Calculated properties

At the HSE06@PBE level, a zinc blende MgSe(110) slab [F4̄3m] (6.3 Å thick film) shows a VBM depth below vacuum of 6.61 eV. At the PW91 level, a trigonal Li₃Al₂GaO₆(101̄0) slab [P31m] (9.3 Å thick film) (remark: doubtful: it includes the strain energy of another functional's geometry) shows a surface formation energy of 1.13 J/m^2. At the DFT-PBE level, cubic InBi [F4̄3m] shows a DOS near EF (about ±0.4 eV) of 0.133 states/eV per atom. According to DFT-PBE, a tetragonal Na₃AsS₄(001) slab [P4̄2₁c] (18.0 Å thick film) has a conduction band minimum below the vacuum level of 4.26 eV. According to optB88-vdW, a neutral S-on-Se antisite (next to 3 Nb) in NbSn2S4Se2 [P3m1] (36-atom cell, from the pure elements) (remark: doubtful: it includes the strain energy of another functional's geometry) has a formation enthalpy of -0.53 eV. At the RPBE level, hexagonal NbMoS₂Se₂ [P6̄m2] (remark: doubtful) shows a DOS near EF (about ±0.4 eV) of 0.422 states/eV per atom. In experiments on SnS2 (P-3m1), the ionisation energy is 6.54 eV. At the optB88-vdW level, a two-dimensional structure of 2H-SnS₂ [P3̄m1] (number of layers: 4) shows a VBM depth below vacuum of 6.97 eV. At the DFT (LDA) level, a neutral Te-on-Mo antisite defect (Te_Mo) (site 4 of 4) in trigonal Mo₄Se₇Te [P3m1] (48-atom supercell) shows a calculated occupied-unoccupied gap of 0.000 eV. According to DFT (LDA), a rhombohedral InAlBi₂(112̄0) slab [R3̄m] (4.3 Å thick film) has a VBM depth below vacuum of 4.66 eV. According to SevenNet-0+D3(BJ) (machine-learned potential), a neutral O-site vacancy (V_O) (site 1 of 2) in rhombohedral Al₃GaO₆ [R3] (40 atoms per supercell, pure elements as reference) has a formation enthalpy of 6.19 eV. At the DFT-PBEsol level, cubic Al₄As₃P [P4̄3m] shows an electron effective mass m* of 0.30 m₀. At the DFT-PBEsol level, Sc6AlInN8 [Cm] shows a heat of formation of -1.66 eV atom⁻¹. At the DFT (r2SCAN) level, a rhombohedral ScInO₃(112̄0) slab [R3c] (10.8 Å thick film) shows a surface formation energy of 1.56 J/m^2. According to PBE0@PBE, the (11-20) surface of LiAgCl2 [R-3m] (5.6 Å film) has a calculated minimum direct band gap of 4.590 eV. At the revTPSS level, ZnGeTe3 [Pm] (remark: doubtful: it includes the strain energy of another functional's geometry) shows a heat of formation of -0.07 eV atom⁻¹. At the PW91 level, rutile-type VF₂ shows a maximum spin magnetic moment on a single atom of 2.595 μ_B. According to PBE+D3(BJ), a sheet of delta-GaSe [P63mc] (2 layers) has a cleavage energy Ecl of 0.30 J/m^2. At the DFT-PBE level, orthorhombic HfGeO₄ [Cmmm] shows an electron effective mass m* of 0.33 m₀. At the PET-OMat-S (machine-learned potential) level, a fluorite-type AuGa₂(111) slab (3.6 Å thick film) shows a surface formation energy of 0.43 J/m^2. At the DFT (r2SCAN) level, an orthorhombic Ga₂AlAs₃(100) slab [Imm2] (6.0 Å thick film) shows a conduction band minimum below the vacuum level of 4.82 eV. At the PET-OMAD-S (machine-learned potential) level, a two-dimensional structure of SnGe₂S₂Se₃Te shows a mixing energy relative to isostructural Sn₃S₂Se₃Te and Ge₃S₂Se₃Te sheets of 16.69 meV/atom. According to PBE+D3(BJ), substitutional Bi on the W site (Bi_W) (next to 6 Se) in trigonal W₂Se₃Te [P3m1] (on 1 of 8 sublattice sites) has a substitution energy of 4.24 eV. According to HSE06+D3(BJ), monoclinic In₄Te₂SeS [Pm] has a calculated band gap Eg of 0.96 eV. At the DFT-PBE level, Si4GeC3 [P3m1] shows a DOS near EF (about ±0.4 eV) of 0.214 states/eV per atom. At the DFT-PBE level, a neutral Mo-on-S antisite defect (Mo_S) (next to 3 Mo) in hexagonal ZrMoS₄ [P6̄m2] (24 atoms per supercell, pure elements as reference) (remark: doubtful: it includes the strain energy of another functional's geometry) shows a formation enthalpy of 3.56 eV. According to DFT-PBEsol, the (010) surface of Na3AlGeSe [Ima2] (13.8 Å film) has a surface formation energy of 0.27 J/m^2. According to PBE+D3, trigonal CdZnS₂ [P3m1] has a calculated band gap Eg of 1.38 eV. At the DFT-PBE level, substitutional Mg on the Sn site (Mg_Sn) (site 5 of 6) in triclinic Sn₆Ge₃Si₅ [P1] (on 1 of 12 sublattice sites) shows a DOS near EF (about ±0.4 eV) of 0.168 states/eV per atom. According to r²SCAN+rVV10, a neutral Fe-on-Pt antisite defect (Fe_Pt) in orthorhombic FeCo₂Pt [Pmmm] (32-atom supercell) has a DOS near EF (about ±0.4 eV) of 0.856 states/eV per atom, a spin polarization ratio near the Fermi energy of -69.58 %, a M_tot per cell of 58.36 μ_B and a maximum spin magnetic moment on a single atom of 3.043 μ_B. According to PBE+D3(BJ), an orthorhombic CuAlH₄(100) slab [Cmmm] (5.9 Å thick film) has a conduction band minimum below the vacuum level of 4.10 eV. At the DFT (LDA) level, monoclinic Ta₂Nb₄C₃ [C2/m] shows a lattice constant a of 11.19 Å, a b of 3.087 Å, a lattice parameter c of 7.257 Å, a theoretical density of 10.51 g/cm^3, a mean nearest-neighbour (NN) spacing of 2.164 Å and a conventional unit cell angle β of 103.9 °. According to DFT-PBE, monoclinic GaAl₂ [C2/m] (remark: doubtful: it includes the strain energy of another functional's geometry) has a heat of formation of 0.03 eV atom⁻¹.